Simulation summary

(0001)-oriented Sn$_3$Hg surface (P6$_3$/mmc, No. 194), film thickness 8.2 Å by DFT-PBE → work function 3.8 eV
silver subfluoride (Ag2F) (P-3m1), (11-20) surface, 4.4 Å film by DFT-r2SCAN → work function 4.3 eV
MoGeSi (Pmn21), (100) surface, 3.4 Å film by DFT-PBE → work function 4.5 eV
(010)-oriented Zr$_2$HfCN$_2$ surface (Imm2, No. 44), film thickness 9.1 Å by DFT-PBEsol → work function 2.6 eV
(100)-oriented rutile VO$_2$ surface (P4$_2$/mnm, No. 136), film thickness 6.9 Å by DFT-PBEsol → work function 5.8 eV; vs lab value: VO2 (P21/c): work function 4.81 eV
(10$\bar{1}$0)-oriented HfTi$_2$CN$_2$ surface (P$\bar{3}$m1, No. 164), film thickness 8.0 Å by optB88-vdW → work function 3.8 eV
(11$\bar{2}$0)-oriented VNb$_3$N$_4$ surface (P$\bar{6}$m2, No. 187), film thickness 4.4 Å by DFT-r2SCAN → work function 4.0 eV
WMoSi4 (C2/m), (100) surface, 11.8 Å film by DFT-PBEsol → work function 4.5 eV
(110)-oriented AlCuTa$_2$ surface (Pmmm, No. 47), film thickness 6.9 Å by DFT-PBEsol → work function 4.6 eV
(100)-oriented Ni$_4$WHf surface (C2/m, No. 12), film thickness 7.8 Å by DFT-PBEsol → work function 5.0 eV
(110)-oriented rock-salt NiO surface, film thickness 4.5 Å by optB86b-vdW (remark: not the ground state) → work function 4.9 eV; vs lab value: NiO (Fm-3m): work function 6.3 eV (photoemission spectroscopy)
TiSi, (010) film, about 12 Å thick by DFT-PBEsol → work function 3.7 eV
Ta, (110)-oriented film, approximately 9 Å thick, with Nb on the outermost Ta sites by MS2 → work function 4.7 eV
GeSb$_2$Te$_4$ (R3m, No. 160), 2D slab, thickness of 2 layers by rev-vdW-DF2 (remark: doubtful) → work function 5.3 eV
WNbS$_4$ (C2/m, No. 12), 2D slab, 1 layer thick by PBE+D3(BJ) → work function 5.8 eV
(110)-oriented MoW$_6$ surface (C2/m, No. 12), film thickness 8.6 Å by revPBE → work function 4.1 eV
VMoN2 (P-6m2), (11-20) surface, 4.2 Å film by DFT-PBEsol → work function 4.4 eV
(001)-oriented Al$_4$Ni$_3$ surface (C2/m, No. 12), film thickness 4.5 Å by DFT (LDA) → work function 4.5 eV
(110)-oriented Al$_2$NiRh surface (P4/mmm, No. 123), film thickness 10.4 Å by DFT-PBEsol → work function 4.8 eV
GaSe, neutral Ga vacancy in a sheet, calculated in a cell of 36 atoms by DFT-PBE → work function 5.6 eV
(100)-oriented ordered Hf$_{0.5}$Zr$_{0.5}$N surface (Pmmn, No. 59), film thickness 6.3 Å by DFT-PBE → work function 3.7 eV
Sn$_2$Ti$_2$S$_4$TeSe$_3$, 2D slab by DFT-PBE (remark: doubtful) → work function 5.8 eV
(010)-oriented NiPdGe$_2$ surface (P2$_1$/m, No. 11), film thickness 5.2 Å by DFT-PBEsol → work function 4.5 eV
Ta$_3$Se$_4$S$_2$, 2D slab by DFT-r2SCAN → work function 4.9 eV
L12 Ni3Fe (Pm-3m), (111) surface, 4.1 Å film by revPBE → work function 4.8 eV
ScS, (110)-oriented film, approximately 11 Å thick, with La on the outermost Sc sites by DFT-PBE → work function 2.2 eV
VCl$_3$ (R$\bar{3}$, No. 148), 2D slab, 1 layer thick by DFT (LDA) → work function 5.9 eV
(11$\bar{2}$0)-oriented Sn$_2$AuIrZr$_2$ surface (R3m, No. 160), film thickness 6.8 Å by DFT (LDA) → work function 4.5 eV
(11$\bar{2}$0)-oriented InNbTiC surface (P$\bar{6}$m2, No. 187), film thickness 4.7 Å by DFT-PBEsol → work function 3.9 eV
MgHf2N3I (P4/mmm), (110) surface, 11.2 Å film by DFT-PBEsol → work function 4.9 eV
rock-salt ScSb (Fm-3m), (001) surface, 11.8 Å film by DFT-PBEsol → work function 4.4 eV
(100)-oriented SnNiCu$_2$ surface (Pmmn, No. 59), film thickness 4.3 Å by DFT-PBEsol → work function 4.6 eV